Simulation summary

[r2SCAN] amorphous InGaZnO4 (a-InGaZnO4), Ga atom (bonded to 5 O; 2.79 Å from the defect) at interstitial H (charge -1; as H on metal; nearest metals In at 1.9 Å, In at 1.9 Å, Ga at 2.8 Å, Ga at 2.8 Å and Zn at 3.2 Å) (remark: not checked against measurements; a learned potential made the glass; usually not the lowest form at this charge; includes a lasting rearrangement of the glass; without the cell's charged background, about 0.2 eV higher per unit of positive charge; with the core hole its sign may differ): initial-state Ga 1s core-level binding energy shift relative to the Ga average in the defect-free film = -0.41 eV, defect-induced initial-state shift in the Ga 1s binding energy of the same atom = -0.16 eV